| compound | symmetry | functional | result |
|---|---|---|---|
| Rb2KNiF6 | I4/mmm, No. 139 | r²SCAN+U | effective mass of electrons in the (001) plane 7.8 mₑ; electron effective mass along [001] 2.3 mₑ |
| Zn2MnF6 | R3, No. 146 | r²SCAN+U | effective mass of electrons in the (001) plane 0.49 mₑ; electron effective mass along [001] 0.51 mₑ |
| zircon-type LuVO4 | I41/amd, No. 141 | r2SCAN | effective mass of electrons in the (001) plane 1.4 mₑ; electron effective mass along [001] 1.0 mₑ |
| RbAgIBr6 | Imm2, No. 44 | r²SCAN+rVV10 | electron effective mass along [001] 0.89 mₑ; effective mass of electrons along the crystallographic b axis 2.5 mₑ; me* along a 11 mₑ |
| In2Se5 | C2/c, No. 15 | r²SCAN+rVV10 | me* along a 0.23 mₑ; effective mass of electrons along the crystallographic b axis 0.67 mₑ; out-of-plane (⊥ ab) electron effective mass m* 0.76 mₑ |
| RaCdF4 | Cmc21, No. 36 | r2SCAN | electron effective mass along [001] 0.50 mₑ; me* along a 0.50 mₑ; effective mass of electrons along the crystallographic b axis 0.55 mₑ |
| K3NdAs2S8 | C2/c, No. 15 | r²SCAN+rVV10 | electron effective mass along an axis tilted 12 degrees from [101] 0.80 mₑ; electron effective mass along [10−1] 0.99 mₑ; effective mass of electrons along the crystallographic b axis 1.2 mₑ |
| BaLa2O4 | C2/c, No. 15 | r2SCAN | electron effective mass at 2° from the normal to the ab plane 0.53 mₑ; effective mass of electrons along the crystallographic b axis 0.55 mₑ; electron m* at 2° relative to the a axis 0.74 mₑ |
| Sr10Mg2Fe3Mo5O30 | P-1 | r²SCAN+U | electron effective mass along [01−1] 1.3 mₑ; mn* at 28° to the bc-plane normal 38 mₑ |
| Na3GaB4O9 | P21/m, No. 11 | r2SCAN | electron effective mass along an axis tilted 13 degrees from [101] 0.56 mₑ; effective mass of electrons along the crystallographic b axis 0.57 mₑ; electron effective mass along an axis tilted 8 degrees from [10−1] 0.69 mₑ |
| SrCoRuO6 | P312, No. 149 | r²SCAN+U | effective mass of electrons in the (001) plane 1.6 mₑ; electron effective mass along [001] 41 mₑ |
| Ca6Bi3P | P21/c, No. 14 | r²SCAN+rVV10 | effective mass of electrons along the crystallographic b axis 0.17 mₑ; conduction-band effective mass at 20° from the c axis 0.19 mₑ; mn* at 20° to the bc-plane normal 0.21 mₑ |
| C20H14SSe | P-1, No. 2 | r²SCAN+rVV10 | electron m* at 2° relative to the a axis 9.6 mₑ; electron effective mass at 16° from the normal to the ab plane 35 mₑ |
| ZnBeS2 | P-4m2, No. 115 | r2SCAN | effective mass of electrons in the (001) plane 0.58 mₑ; electron effective mass along [001] 0.33 mₑ |
| Li3Ce3NpS8 | R-3m | r2SCAN | effective mass of electrons in the (001) plane 4.4 mₑ; electron effective mass along [001] 31 mₑ |
| Cs2UMo3O12 | P2/c, No. 13 | r²SCAN+U | me* along a 0.77 mₑ; out-of-plane (⊥ ab) electron effective mass m* 1.4 mₑ; effective mass of electrons along the crystallographic b axis 2.7 mₑ |